compound, space group, system, theory, remark, result
monoclinic CuGaV2, #11, -, r2SCAN+rVV10, -, DOS within ~0.2 eV of E_F 0.547 states/eV per atom
(10-10) h-RuScSi surface, -, 11.9 Å thick layer, HSE06, -, DOS within ~0.2 eV of E_F 0.270 states/eV per atom
CoIn2, I4/mcm, "(101) surface, 8.4 Å film", LDA, -, DOS within ~0.2 eV of E_F 0.898 states/eV per atom
(1 0 0) tetragonal LaSeSn surface, #129, 16.7 Å thick layer, BEEF-vdW, doubtful, DOS within ~0.2 eV of E_F 0.459 states/eV per atom
Ti2PdCu2Zn2, R-3m, -, HSE06, -, DOS within ~0.2 eV of E_F 0.293 states/eV per atom; DOS spin polarization near E_F -9.38 %; maximum local spin moment 0.519 Bohr magnetons
(11-20) rhombohedral Co4CuPt2 surface, #166, 6.5 Å thick layer, r2SCAN, -, DOS within ~0.2 eV of E_F 0.730 states/eV per atom; DOS spin polarization near E_F -61.37 %; maximum local spin moment 2.089 Bohr magnetons
(1 0 0) tetragonal IrMgZn2 surface, #139, 3.8 Å thick layer, LDA, doubtful, DOS within ~0.2 eV of E_F 0.539 states/eV per atom
layered LiMoO2, R-3m, "(10-10) surface, 6.4 Å film", PBEsol, -, DOS within ~0.2 eV of E_F 0.398 states/eV per atom
(1 0 0) tetragonal NiRhTaZn surface, #119, 7.7 Å thick layer, r2SCAN, -, DOS within ~0.2 eV of E_F 0.590 states/eV per atom
Br6Fr2W, -, "(111) film, thickness t ≈ 12 Å (ordered-cell indices)", r2SCAN, -, DOS within ~0.2 eV of E_F 1.437 states/eV per atom
(1 0 1) tetragonal Au4Ca5Ge surface, #123, 10.4 Å thick layer, r2SCAN, -, DOS within ~0.2 eV of E_F 0.518 states/eV per atom
hexagonal Ge2RuSc6, #189, -, HSE06, -, DOS within ~0.2 eV of E_F 0.582 states/eV per atom
(1 0 0) orthorhombic BaGa2InZn surface, #44, 11.3 Å thick layer, r2SCAN, doubtful, DOS within ~0.2 eV of E_F 0.418 states/eV per atom
Al5Cu2Ni2Ru, -, "(110) film, approximately 8 Å thick, indexed in the ordered unit cell, with Pt on the outermost Al sites", r2SCAN, -, DOS within ~0.2 eV of E_F 0.596 states/eV per atom
(1 0 0) tetragonal Ag3Sn surface, #139, 8.4 Å thick layer, r2SCAN, "doubtful: the k-mesh, or the interpolation on it, may be too coarse", DOS within ~0.2 eV of E_F 0.411 states/eV per atom
FeNi5, Cmmm, "(010) surface, 10.4 Å film", HSE06, "doubtful: the run may have ended in a false, metastable or unconverged electronic or spin state", DOS within ~0.2 eV of E_F 0.329 states/eV per atom; DOS spin polarization near E_F -16.37 %; maximum local spin moment 3.406 Bohr magnetons
HfTiGe4, Amm2, "(010) surface, 5.6 Å film", r2SCAN, -, DOS within ~0.2 eV of E_F 0.637 states/eV per atom
VCo4Al5, P4/mmm, "(101) surface, 11.0 Å film", r2SCAN, doubtful, DOS within ~0.2 eV of E_F 0.370 states/eV per atom; DOS spin polarization near E_F 15.14 %; maximum local spin moment 1.736 Bohr magnetons
Mg5In, R32, "(10-10) surface, 7.9 Å film", HSE06, -, DOS within ~0.2 eV of E_F 0.388 states/eV per atom
(0 1 0) monoclinic BHf3Se3 surface, #11, 8.9 Å thick layer, PBEsol, -, DOS within ~0.2 eV of E_F 0.290 states/eV per atom
Sc3GeS2, -, "(001) film, about 11 Å thick ({110} on the underlying cubic axes), with Al for the outermost Sc", PBEsol, -, DOS within ~0.2 eV of E_F 0.423 states/eV per atom
(0 1 0) orthorhombic ordered Hf0.2Ti0.8N surface, #71, 6.4 Å thick layer, r2SCAN, -, DOS within ~0.2 eV of E_F 0.392 states/eV per atom
Mg4In3Ga2, -, "(110) film, about 8 Å thick (on the ordered crystal's own axes)", LDA, -, DOS within ~0.2 eV of E_F 0.407 states/eV per atom
(0 1 0) orthorhombic IrV5 surface, #65, 12.5 Å thick layer, HSEsol, -, DOS within ~0.2 eV of E_F 0.691 states/eV per atom